Simulation summary

Q: What does transition-state theory on ωB97M-V//r2SCAN+rVV10 give for the reaction O-H* + MoO2Cl2 → O-MoO2Cl* + HCl at a full inhibitor layer of aniline (bound by aniline + NH2* → C6H6N* + NH3; 3.8 per nm²), less one molecule per cell, on aminated m-HfO2(001) slab carrying bridge-bonded NH2 (3.8 nm⁻²) and bridge-bonded OH (3.8 nm⁻²) (surface cell area 1.06 nm², p = 10 Pa) (remark: not checked against measurements; from a constrained structure, not a true saddle; the slab has a lower form; the true top may be higher; with estimated vibrations)?
A: The decadic logarithm of the rate coefficient in s⁻¹ for reaction out of the adsorbed state at 400 °C is 1.9.

Task: estimate the transition-state theory on optB88-vdW//r2SCAN+rVV10 result for the reaction O-H* + Ru(acac)3 → O-Ru(acac)2* + Hacac (Ru(acac)3 = tris(acetylacetonato)ruthenium) at a full inhibitor layer of acetic acid (bound by AcOH + OH* → C2H3O2* + H2O; 3.4 per nm²), less one molecule per cell, on OH-terminated amorphous SiO2 (4.1 OH nm⁻²) (surface cell area 1.45 nm², p = 10 Pa) (remark: not checked against measurements; crowded by its periodic images; from a constrained structure, not a true saddle; one patch of a glass that a learned potential made; the slab has a lower form; the top may be a constrained point on the way into the layer; with estimated vibrations).
Answer: decadic logarithm of the rate coefficient in s⁻¹ for reaction out of the adsorbed state at 250 °C -5.5